DFT results

Task: estimate the r2SCAN molecular dynamics result for the recoil ejection of NH from the surface of amorphous Si2N2O with 1.7 NH2, 3.4 OH and 3.4 NH per nm² (kick along the outward normal to the group NH as a whole, which has 2 N-Si bonds to the surface and whose N lies 1.94 Å below the highest atom, 1.18 nm² cell at 0 K, one trajectory after a recoil of 10.66 eV) (remark: a learned potential made the glass).
Answer: normal translational energy of NH at t = 73.3 fs 0.95 eV and normal translational energy of NH at t = 87.17 fs 0.94 eV